r2SCAN+U predicts that NaCo2O4 in Pmm2 has a net spin moment of 0.00 μB per atom.
PBE gives monoclinic sodium aurate in C2/m a net spin moment of 0.00 μB per atom.
r2SCAN gives hexagonal La3TaSb2As3 in P63/mcm a net spin moment of 0.00 μB per atom.
r2SCAN predicts that LaFe12B6 in R-3m has a net spin moment of 1.36 μB per atom.
r2SCAN+D3 gives C2HN3Cl4 in P21/m a net spin moment of 0.00 μB per atom.
r2SCAN+rVV10 predicts that SrPtSi3 in I4mm has a net spin moment of 0.00 μB per atom.
r2SCAN gives monoclinic RbNaMoO4 in P21 a net spin moment of 0.00 μB per atom.
r2SCAN predicts that tetragonal CsLa2Br5 in I4/mcm has a net spin moment of 0.00 μB per atom.
PBE predicts that Hf2Co in I4/mcm has a net spin moment of 0.00 μB per atom.
r2SCAN gives CsCu2VSe4 in P21 a net spin moment of 0.00 μB per atom.
r2SCAN gives tetragonal ThTc2Ru2B4 in P42 a net spin moment of 0.00 μB per atom.
PBE predicts that tetragonal LaFe2Co2 in I4/mmm has a net spin moment of 1.46 μB per atom.